r2SCAN predicts that O interstitial close to the Si(001)/HfO2 interface (0.6 Å into the Si from interface 1, the upper (001) face of Si against HfO2, bonded to 2 Si at charge 0, bonded to 1 Hf + 1 Si at charge -2, Fermi level at the VBM of Si, against O2 molecules) (remark: one site in one model; its depth differs with its charge; not checked against measurements) has a formation energy (q = -2) of -0.67 eV.
r2SCAN predicts that interstitial O atom in the vicinity of the a-Al2O3/a-In3GaZn2O8 interface (3.6 Å into the amorphous Al2O3 from interface 1, bonded to 1 Al + 1 In + 1 O at charge +1, bonded to 3 Al at charge -2, Fermi level at the VBM of amorphous In3GaZn2O8, against O2 molecules) (remark: one site in one model; its depth differs with its charge; not checked against measurements) has a formation energy (q = +1) of 1.26 eV.
HISS predicts that interstitial O near the interface of amorphous Al2O3 on amorphous InGaZn4O7 (0.1 Å into the amorphous Al2O3 from interface 1, bonded to 2 O at charge +2, bonded to 2 Al + 3 Zn at charge -2, Fermi level at the VBM of amorphous InGaZn4O7, against O2 molecules) (remark: one site in one model; includes a wider rearrangement of the stack; the defect moves or rebonds away from this site; not converged with the cell's size; not checked against measurements) has a formation energy (q = -2) of 4.70 eV.
HSE06 (relaxed in HSE06) gives a single H trapped at an O vacancy in amorphous In–Ge–O with an In:Ge cation ratio of 5:1 (mean over sites, E_F = E_CBM, vs. ½O2 and ½H2) (remark: a learned potential made the glass; not checked against measurements) a defect formation energy, q = +1 of 2.76 eV.
DD-PBE0 predicts that oxygen interstitial (O_i) in amorphous Ga-Zn oxide with Ga:Zn = 1:5 (at a site where it rests at charge 0 as a peroxide ion, with O bonded to Ga at 1.93 Å, Zn at 2.03 Å, Zn at 2.18 Å, and O bonded to Zn at 2.07 Å, Ga at 2.25 Å, Fermi level at the conduction band minimum, against ½O2) (remark: a learned potential made the glass; not checked against measurements, and a related check on crystals missed; one site in one model; includes a lasting rearrangement of the glass) has a defect formation energy, q = -2 of -2.39 eV.
optB88-vdW//rev-vdW-DF2 gives SiH2CH3 adsorbed on Si-terminated Mo3Si(110) precovered with 3.7 PF3 per nm² (1.35 nm² cell) (remark: the same calculation in rev-vdW-DF2 missed its lab check on clean surfaces; the layer rearranges into a higher form than its reference, and a lower one may exist) a formation energy relative to CH4(g), SiH4(g) and H2(g) of -0.52 eV and a change in adsorption energy relative to the clean surface (positive = weaker binding) of 0.38 eV.
rev-vdW-DF2 gives Zr(cyclo[CCHCHCHCH])Cp adsorbed on Al-terminated D023-ZrAl3(110) (remark: this method missed its lab check; an adsorbate's ring lies on the surface, and has nearly left its metal) an energy of formation from Zr(s), CH4(g) and H2(g) of 8.70 eV.
HSE06 predicts that interstitial O atom in the vicinity of the a-SiO2/a-InGaZnO4 interface (4.7 Å into the amorphous InGaZnO4 from interface 1, bonded to 1 Ga + 1 In + 1 O at charge +2, bonded to 2 Ga + 2 In at charge -2, Fermi level at the VBM of amorphous InGaZnO4, against O2 molecules) (remark: one site in one model; includes a wider rearrangement of the stack; not converged with the cell's size; not checked against measurements) has a formation energy (q = -1) of 3.64 eV and a formation energy (q = -2) of 4.94 eV.
HSE06 (relaxed in HSE06) predicts that the Cl dopant at the O site of amorphous Ga-Zn-O with cation ratio Ga:Zn = 5:1 (O position with first-shell Ga at 1.85, 1.85, 1.89 Å in the undefected host, E_F at the CB minimum, (1/2)Cl2 and (1/2)O2 as energy references) (remark: a learned potential made the glass; not checked against measurements; one site in one model; the ion has left its site, so it's more like an interstitial near a neutral vacancy) has a defect formation energy, q = -1 of 3.14 eV.
optB88-vdW//rev-vdW-DF2 gives AlH(N(CH3)2) adsorbed on Al/Cu-terminated θ-CuAl2(101) (remark: the same calculation in rev-vdW-DF2 missed its lab check) a formation energy taking Al(s), CH4(g), NH3(g) and H2(g) as the reference states of 0.46 eV.
rev-vdW-DF2 predicts that CH2C on N-precovered Ir(111) (3.9 N/nm²) (supercell area of 1.03 nm²) (remark: this method missed its lab check on clean surfaces) has an E_form using CH4 gas and H2 gas as references of 1.77 eV and a change in adsorption energy relative to the clean surface (positive = weaker binding) of 0.42 eV.
RPBE//rev-vdW-DF2 gives c-C(CH3)CH2CH2CH2CH2 on HfN(100) with mixed Hf/N termination (remark: the same calculation in rev-vdW-DF2 missed its lab check) an E_form using CH4 gas and H2 gas as references of 5.59 eV.
r²SCAN+rVV10//rev-vdW-DF2 gives CH3CH2O on F-precovered Rh(111) (9.9 F/nm²) (supercell area of 1.01 nm²) (remark: the same calculation in rev-vdW-DF2 missed its lab check on clean surfaces; the slab's lower magnetic state isn't used) a formation energy relative to CH4(g), H2O(g) and H2(g) of 1.16 eV and a change in adsorption energy relative to the clean surface (positive = weaker binding) of -0.03 eV.
r2SCAN gives interstitial fluorine in low-density amorphous InGaZnO4 (5.53 g/cm³) (site where it relaxes to a fluoride ion in the -1 charge state, F coordinated to Zn (2.00 Å) and In (2.06 Å), Fermi level at the CBM, relative to ½F2) (remark: a learned potential made the glass; not checked against measurements; one site in one model) a defect formation energy, q = -1 of -3.86 eV.
HISS predicts that interstitial O atom in the vicinity of the a-Al2O3/a-InGaZnO4 interface (5.0 Å from interface 2 in a-Al2O3, bonded to 1 O for q = +2 and to 3 Al for q = -2, E_F at the VBM of a-InGaZnO4, relative to O2 molecules) (remark: one site in one model; its depth differs with its charge; not checked against measurements) has a formation energy (q = +1) of -0.69 eV and a formation energy (q = -2) of 5.99 eV.
HSE06 (relaxed in HSE06) predicts that interstitial O in amorphous Ga-Zn oxide (Ga:Zn = 1:2) (at a site where it rests at charge 0 as a peroxide ion, with O bonded to Ga at 1.94 Å, Ga at 1.94 Å, and O bonded to Zn at 2.05 Å, Zn at 2.06 Å, Fermi level at the conduction band minimum, against ½O2) (remark: a learned potential made the glass; not checked against measurements, and a related check on crystals missed; one site in one model) has a defect formation energy, q = 0 of 1.04 eV and a defect formation energy, q = -1 of -0.45 eV.